Calculated properties

Rh2Ti3Zr3Hf4 in R-3m, No. 166 by GGA-PBEsol => V/N 19 Å³ per atom
AgGeSiP3 in Cm by r²SCAN => V/N 20 Å³ per atom
Al12Si in Im-3, No. 204 by GGA-PBEsol => V/N 17 Å³ per atom
AgAu5 in P-62m, No. 189 by SevenNet-0 (machine-learned potential) => V/N 18 Å³ per atom
AlNi5Pt6 in C2/m, No. 12 by PET-OMat-S (machine-learned potential) => V/N 13 Å³ per atom
MoMn3V4 in Im-3m, No. 229 by r²SCAN (remark: doubtful) => V/N 14 Å³ per atom
Eu2MgZnAl6 in C222 by GGA-PBEsol => V/N 21 Å³ per atom
InCaNaF6 in P3, No. 143 by GGA-PBEsol => V/N 12 Å³ per atom
ScHg2RbTe4 in I222, No. 23 by GGA-PBEsol => V/N 37 Å³ per atom
ZrHf2CN2 in Immm, No. 71 by r²SCAN => V/N 12 Å³ per atom
Fe5Si in P-3m1, No. 164 by MACE-MPA-0 (machine-learned potential) => V/N 11 Å³ per atom
Ge4P5N3 in R3, No. 146 by PET-OMat-S (machine-learned potential) => V/N 15 Å³ per atom
Ir6TiHf3Sc4 in Cm, No. 8 by GGA-PBEsol => V/N 18 Å³ per atom
Au3LiNaKP2 in R3m, No. 160 by r²SCAN => V/N 23 Å³ per atom
HfSrPbS4 in Cmmm, No. 65 by HISS => V/N 26 Å³ per atom
Al3LaS6 in R3, No. 146 by PET-MAD-S 1.6 (machine-learned potential) => V/N 20 Å³ per atom